DFT results

At the r²SCAN+rVV10 level, a freestanding (001)-oriented tetragonal Hf0.5Zr0.5O2 (P42/nmc) thin film with a thickness of 6 cation layers (indexed on a 3.6 × 3.6 × 5.2 Å cell, Hf and Zr in alternate planes, with 2 HCl taken up on each face per 26 Å² cell) (remark: not checked against measurements) shows a spacing between cation layers 1 and 2 (counted from the surface, mean of both faces) of 2.563 Å, a spacing between cation layers 2 and 3 (counted from the surface, mean of both faces) of 2.592 Å and a spacing between cation layers 3 and 4 (counted from the surface, mean of both faces) of 2.592 Å.
At the transition-state theory on r²SCAN+rVV10 level, the reaction [C4H9O3P]H* + Hf(NMe2)4 → [C4H9O3P]Hf(NMe2)3* + HNMe2 (Hf(NMe2)4 = tetrakis(dimethylamido)hafnium) at a full inhibitor layer of butylphosphonic acid (bound by BuPO3H2 + OH* → PC4H10O3* + H2O; 3.3 per nm²), less one molecule per cell, on amorphous HfO2 with 6.7×10¹⁴ OH/cm² (1.19 nm² cell, gas at 10 Pa) (remark: not checked against measurements; from a constrained structure, not a true saddle; one patch of a glass that a learned potential made; the top may be a constrained point on the way into the layer; the true top may be higher; with estimated vibrations) shows a log10 of the net rate per site in s⁻¹, ignoring competing reactions (150 °C) of -0.3, a log10 of the net rate per site in s⁻¹, ignoring competing reactions (250 °C) of -1.5 and a log10 of the net rate per site in s⁻¹, ignoring competing reactions (350 °C) of -2.3.
According to r²SCAN, a threefold-coordinated Si with two C and one N neighbours and an unpaired dangling bond, near the nitrided SiO2/4H-SiC(11-20) interface (0.6 Å into the 4H-SiC from interface 1, total charge 0, reaction: Si• + H2O → Si-OH + H) (remark: one path at one site in one model; an end point may not be fully relaxed; more than one step, with one saddle converged; not checked against measurements) has an energy of the transition state relative to the neutral dangling bond alone and H2O in the gas of 0.87 eV.
At the HSE06 on r²SCAN geometries level, an O atom (neighbours Ga at 1.83 Å (which has 4 O), Ga at 1.87 Å (3 O), Zn at 2.07 Å (5 O); 3.2 Å from the defect) at an O vacancy (charge +1; the missing O was bonded to 2 Ga and 2 Zn; nearest metals Zn at 1.7 Å, Ga at 1.8 Å, Ga at 2.2 Å, Zn at 2.9 Å and Ga at 3.6 Å) in non-crystalline Ga-Zn oxide of metal composition Ga:Zn = 1:2 (remark: a learned potential made the glass; this form is never the stable one in HSE06) shows a net s spin on the atom (in its PAW sphere) of 0.005 electrons and a net p spin on the atom (in its PAW sphere) of 0.062 electrons.
According to harmonic transition-state theory on optB88-vdW//rev-vdW-DF2, the elementary step CH2OH* + * → CH2* + OH* on Ir(211) (remark: the same calculation in rev-vdW-DF2 missed its lab check on barriers) has a log10 of the forward rate constant in s⁻¹ (200 °C) of 9.1, a log10 of the forward rate constant in s⁻¹ (300 °C) of 9.9, a log10 of the forward rate constant in s⁻¹ (400 °C) of 10.5 and a log10 of the backward rate constant in s⁻¹ (300 °C, per site at unit coverages) of 1.5.
According to HSE06+rVV10 on r²SCAN+rVV10 geometries, one Ca atom on a perfect hexagonal SiO2 bilayer sheet without a substrate (where it lands, in a periodic sheet of 84 atoms) has a highest filled level relative to the vacuum (on the atom's side) of -3.06 eV and a lowest empty level relative to the vacuum (on the atom's side) of -2.22 eV.
At the HSE06 level, a Si atom (bonded to 3 O at 1.62 to 1.63 Å and 1 Si at 2.50 Å; 1.3 Å from the defect's centre; 4.0 Å into the amorphous SiO2 from the interface) at an O vacancy (charge 0; 3.0 Å into the amorphous SiO2 from the interface) in a stack of a-SiO2/a-InGaZnO4 stack (remark: one small model of the interface) shows an intrinsic-atomic-orbital (IAO) charge of Si (ground state) of 1.40 e.
At the rev-vdW-DF2 level, an ordered monolayer of the alcohol C8H18O (R-OH → RO* + ½ H2, R = octyl) on (111) face of bare copper (5.21 molecules per nm², 2 per cell) (remark: not checked against measurements) shows a reaction energy per molecule (from the uncoated surface and the gas, negative if favourable) of -0.74 eV, a reaction energy per area (from the uncoated surface and the gas, negative if favourable) of -3.9 eV/nm² and a work function of the uncoated surface of 5.07 eV.
According to HSE06, an Ag(Si) center in beta-trisilicon tetranitride (in its lowest form at each charge) (remark: not checked against measurements) has a relaxation volume (charge -3, Fermi level at the valence band top) of 16.7 Å³, a relaxation volume (charge -3, Fermi level at the conduction band bottom) of 10.0 Å³, a slope of the formation energy with tensile biaxial strain in the (001) plane (charge -3, Fermi level at the valence band top) of -371 meV/%, a slope of the formation energy with tensile strain under uniaxial stress along [100] (charge -3, Fermi level at the valence band top, minimum over orientations) of -158 meV/% and a slope of the formation energy with tensile strain under uniaxial stress along [100] (charge -3, Fermi level at the valence band top, maximum over orientations) of -9 meV/%.
According to r²SCAN+rVV10 with HSE06 band edges, a B(i) center in wurtzite cadmium(II) selenide [P63mc, no. 186] (with the pure elements as reservoirs) (remark: a lower state may be missing; not checked against measurements) has a formation energy with Fermi level in mid gap of 2.95 eV and a most stable charge with Fermi level in mid gap of 3 e.
According to ωB97M-V//r²SCAN+rVV10, EtSH adsorbed on chlorinated rutile TiO2(110), with 2.6 terminal Cl and 2.6 bridging Cl per nm² (coverage 0.87 per nm², intact) (remark: not checked against measurements; depends on the slab's thickness) has an adsorption energy (negative if bound) of -1.33 eV.
According to scalar-relativistic Hartree-Fock, the isolated neutral Si–Hg diatomic system (lowest electronic state found, relative to the separate atoms) (remark: not checked against measurements) has an interaction energy (0.25 Å apart) of 10434.2 eV, an interaction energy (0.3 Å apart) of 6693.9 eV, an interaction energy (0.35 Å apart) of 4512.1 eV, an interaction energy (0.4 Å apart) of 3148.1 eV, an interaction energy (0.45 Å apart) of 2241.7 eV and an interaction energy (0.5 Å apart) of 1625.9 eV.
According to LAK on r²SCAN geometries, an In atom (neighbours O at 2.09, 2.12, 2.19, 2.21 and 2.21 Å; nearest metal Ga at 3.03 Å; 4.35 Å from the defect) at an O vacancy (charge +1; the missing O was bonded to 2 Ga and 1 Zn; nearest metals Ga at 1.8 Å, Ga at 1.9 Å, Zn at 2.2 Å, Zn at 3.6 Å and Zn at 3.7 Å) in amorphous In-Ga-Zn oxide (In:Ga:Zn = 1:4:1) (remark: a learned potential made the glass; this form is never the stable one in HSE06) has a net s spin on the atom (in its PAW sphere) of 0.003 electrons, a net p spin on the atom (in its PAW sphere) of 0.001 electrons and a net d spin on the atom (in its PAW sphere) of 0.000 electrons.
At the rev-vdW-DF2 with HSE06 band edges level, a La(Al) center in magnesium aluminium oxide spinel (with the pure elements as reservoirs) (remark: not converged with the cell's size; not checked against measurements) shows a formation energy with Fermi level in mid gap of 3.30 eV and a most stable charge with Fermi level in mid gap of 0.00 e.
According to r²SCAN on HSE06 geometries, the Al(Zn)–V(Zn) complex in zinc monoxide (charge +1, spin 1, about Cs symmetry, nucleus: Al with 4 O at 1.73 to 1.81 Å, part of the defect, 4.8 Å from the atom with the most spin) (remark: the isotropic part lacks core polarization) has an isotropic ²⁷Al hyperfine coupling a of -0.39 MHz and an axial ²⁷Al hyperfine coupling b (A∥ = a + 2b) of 0.10 MHz.
At the r²SCAN level, an O atom (neighbours In at 2.11 Å (which has 5 O), In at 2.16 Å (5 O), In at 2.25 Å (5 O), In at 2.37 Å (5 O); 2.83 Å from the defect) at an O vacancy holding one H (charge +1; as H on metal; the missing O was bonded to 4 In; nearest metals In at 2.1 Å, In at 2.2 Å, In at 2.3 Å, In at 3.0 Å and Ga at 3.3 Å) in non-crystalline In-Ga oxide of metal composition In:Ga = 3:1 (remark: such values missed their lab check; a learned potential made the glass; the sign means little, as η is near 1) shows a quadrupole coupling C_Q of ¹⁷O of 2.24 MHz and a field-gradient asymmetry η of 0.91.